With PET-OMAD-S (machine-learned potential), we obtain for Pb2SnS3 (Pmmn) (under biaxial strain of +0.5% in the (001) plane) a strain energy per atom of 0.568 meV atom⁻¹ and an average of the two in-plane principal stresses (tension taken as positive) of 0.707 GPa.